Computed values

| formula | space group | system | functional | remark | ΔE_f [eV] |
|---|---|---|---|---|---|
| Pb2CdS3 | Immm | neutral Pb vacancy, 30-atom cell, from the pure elements | HSE06 hybrid DFT | doubtful: it includes the strain energy of another functional's geometry | 2.50 |
| trigonal Ru3PtNi3Ge4 | P3m1 | neutral Ni vacancy defect (site 3 of 3), 33-site supercell, all Δμ = 0 relative to the elemental phases | HSE06 hybrid DFT | doubtful: it includes the strain energy of another functional's geometry | 0.41 |
| orthorhombic MgZn2S3 | Cmc21 | neutral Zn vacancy defect, 48-site supercell, all Δμ = 0 relative to the elemental phases | HSE06 hybrid DFT | doubtful: it includes the strain energy of another functional's geometry | 5.57 |
| monoclinic Nb5SiAs2 | C2/c | neutral Nb-on-As antisite, 32-site supercell, all Δμ = 0 relative to the elemental phases | DFT (PBEsol) | doubtful: it relaxed to a cell whose proportions differ from the given one's by over 8% | 2.67 |
| orthorhombic In8P6AsSb | Amm2 | neutral In vacancy defect (next to 1 As, 2 P and 1 Sb), 32-site supercell, all Δμ = 0 relative to the elemental phases | MACE-MPA-0 (machine-learned potential) | - | 1.97 |
| triclinic Pt2Pd4GeSi2 | P1 | neutral Ge-on-Si antisite (site 2 of 2), 27-site supercell, all Δμ = 0 relative to the elemental phases | PET-OMat-S (machine-learned potential) | - | 0.80 |
| tetragonal Fe4CoAl5 | P4/mmm | neutral O interstitial defect, 40-site supercell, all Δμ = 0 relative to the elemental phases | r2SCAN meta-GGA | doubtful | -2.35 |
| tetragonal Pt8Au | I4/mmm | neutral N interstitial defect, 27-atom cell, Pt-rich growth conditions | DFT (PBEsol) | - | 2.70 |
| triclinic Hf4TaSSe9 | P1 | neutral Se vacancy defect (site 2 of 9), 30-site supercell, all Δμ = 0 relative to the elemental phases | rVV10 | - | 3.10 |
| monoclinic LiH3Se2O6 | Pc | neutral O vacancy defect (site 3 of 6), 48-site supercell, all Δμ = 0 relative to the elemental phases | r2SCAN meta-GGA | - | 2.19 |
| orthorhombic LaTaN2O | Pmc21 | neutral O self-interstitial, 40-site supercell, all Δμ = 0 relative to the elemental phases | DFT (PBEsol) | - | -0.62 |
| rhombohedral RbZn4P3 | R-3m | neutral O interstitial defect, 32-site supercell, all Δμ = 0 relative to the elemental phases | r2SCAN meta-GGA | - | -1.99 |
| Sr2Pt3PdSi4 | P-4m2 | neutral Si vacancy (site 1 of 3), 30-atom cell, from the pure elements | SOGGA | doubtful: it includes the strain energy of another functional's geometry | 2.06 |
| orthorhombic YIrGe | Pnma | neutral Ge vacancy defect, 24-site supercell, all Δμ = 0 relative to the elemental phases | HSE06 hybrid DFT | doubtful: it includes the strain energy of another functional's geometry | 3.19 |
| tetragonal MgScIrPt | P4mm | neutral Mg vacancy defect, 32-site supercell, all Δμ = 0 relative to the elemental phases | DFT (PBEsol) | - | 2.92 |
| Yb2O2S | P-3m1 | neutral O vacancy, 30-atom cell, from the pure elements | GAM | doubtful: it includes the strain energy of another functional's geometry | 7.35 |
| SnGe3O8 | P2/m | neutral O vacancy (site 4 of 4), 48-atom cell, from the pure elements | DFT-LDA | doubtful: it includes the strain energy of another functional's geometry | 5.13 |
| tetragonal Ti2Co3Al3 | P4mm | neutral Al vacancy defect (12-fold site), 32-site supercell, all Δμ = 0 relative to the elemental phases | r2SCAN+rVV10 | - | 2.30 |
| trigonal CdHgSeTe | P3m1 | neutral Cd-on-Hg antisite (next to 4 Te), 48-site supercell, all Δμ = 0 relative to the elemental phases | PET-OMat-S (machine-learned potential) | - | -0.62 |
| Mo5Ge3C | P63/mcm | neutral C vacancy, 36-atom cell, from the pure elements | HSE06 hybrid DFT | doubtful: it includes the strain energy of another functional's geometry | 0.88 |
| monoclinic YLuNb2O8 | P2 | neutral O vacancy defect (site 4 of 4), 24-site supercell, all Δμ = 0 relative to the elemental phases | HSE06 hybrid DFT | doubtful: it includes the strain energy of another functional's geometry | 6.38 |
| cubic Sr2Ca6IrPd | Fm-3m | neutral Ir-on-Ca antisite, 40-site supercell, all Δμ = 0 relative to the elemental phases | PET-OMAD-S (machine-learned potential) | - | 0.32 |
| monoclinic Sc3InAl4N8 | Cm | neutral Sc vacancy defect (site 1 of 3), 32-site supercell, all Δμ = 0 relative to the elemental phases | HSE06 hybrid DFT | doubtful: it includes the strain energy of another functional's geometry | 10.34 |
| MnFe2Co3Ni6 | P2/m | neutral Fe-on-Co antisite (next to 4 Co, 2 Fe, 2 Mn and 4 Ni), 24-atom cell, from the pure elements | optB88-vdW | doubtful: it includes the strain energy of another functional's geometry | 0.23 |
| Y6CuBi2 | P31m | neutral Bi interstitial, 27-atom cell, from the pure elements | DFT (PBEsol) | - | -0.55 |
| hexagonal Sc4GaC2Bi | P-6m2 | neutral Sc vacancy defect (site 1 of 2), 32-site supercell, all Δμ = 0 relative to the elemental phases | r2SCAN meta-GGA | - | 4.79 |
| La3PdCu3 | Imm2 | neutral Cu vacancy (next to 2 Cu), 35-atom cell, from the pure elements | DFT (PBEsol) | - | 0.85 |
| In7GaP8 | Fmm2 | neutral P-on-In antisite (site 1 of 3), 32-atom cell, from the pure elements | r2SCAN+D3(BJ)-ATM | - | 2.76 |
| Ti2Pt9Ge | P4/mmm | neutral Ti-on-Pt antisite (site 2 of 4), 24-atom cell, from the pure elements | r2SCAN+D3(BJ)-ATM | - | 0.00 |
| orthorhombic ScGe | Pnma | neutral Ge self-interstitial, 32-atom cell, Sc-rich growth conditions | SevenNet-l3i5 (machine-learned potential) | - | 3.96 |
| hexagonal Hf4ZnC2Sb | P-6m2 | neutral Hf vacancy defect (site 2 of 2), 32-site supercell, all Δμ = 0 relative to the elemental phases | SG4 | doubtful: it includes the strain energy of another functional's geometry | 5.03 |
| orthorhombic K7NbAs4 | Pmn21 | neutral K vacancy defect (9-fold site), 24-site supercell, all Δμ = 0 relative to the elemental phases | r2SCAN+D3(BJ) | doubtful: it includes the strain energy of another functional's geometry | 1.32 |